Simulation summary

Within r2SCAN, the titanium tin oxide Ti5Sn3O (P63/mcm) is found to have a total magnetic moment per atom of 0.00 μB/atom.